H_i defect in amorphous In-Sn oxide, cation ratio In:Sn = 9:1, 153-atom cell, configuration 4; DFT (r2SCAN) (remark: a learned potential made the glass; not checked against measurements); mean energy over all O sites, relative to the most stable form found (charge +1) 0.72 eV; standard deviation of the energy over all O sites (charge +1) 0.36 eV